First-principles data

formula & space group & functional & result \\
\hline
CaBi$_2$RuO$_6$ & C2, No. 5 & r2SCAN & K$_0$ 59 GPa \\
KMnUS$_3$ & Cmcm, No. 63 & r2SCAN & avg. Bader vol. (K) 22.0 Å³; avg. Bader vol. (Mn) 13.2 Å³; avg. Bader vol. (U) 20.5 Å³; avg. Bader vol. (S) 32.3 Å³ \\
NiCu$_2$Al$_4$ & I4/mmm, No. 139 & r2SCAN & avg. Bader vol. (Ni) 21.3 Å³; avg. Bader vol. (Cu) 20.5 Å³; avg. Bader vol. (Al) 8.6 Å³ \\
Pt$_2$CdSi & Pmmn, No. 59 & r2SCAN & real part of the dielectric constant at a wavelength of 633 nm -1.6; imaginary permittivity ε″ at 633 nm 15 \\
Rb2CdU2Te6 & C2/m & r²SCAN+rVV10 & energy above the convex hull 63 meV/atom; energy of cohesion 3.71 eV per atom; density 5.85 g/cm³; formation energy E$_f$ calculated with spin–orbit coupling (SOC) -0.982 eV per atom \\
LiMo$_2$O$_5$(AsO$_4$) & Pmmn, No. 59 & r2SCAN & magnitude of the Mo quadrupole coupling constant 3.95 MHz; Mo NQR frequency ν$_{NQR}$ (highest line) 1.18 MHz; EFG tensor eigenvalue V$_{zz}$ for As -5.47 ×10²¹ V/m²; η$_Q$(As) 0.92; magnitude of the As quadrupole coupling constant 41.1 MHz; As NQR frequency ν$_{NQR}$ (highest line) 23.3 MHz \\
B1 Rh3 Tb1 & #221 & r2SCAN & avg. Bader charge (Tb) 1.63 e; avg. Bader charge (Rh) -0.52 e; avg. Bader charge (B) -0.07 e \\
FrCuGaF6 & Imma & r2SCAN & mean atomic volume 15 A^3/atom \\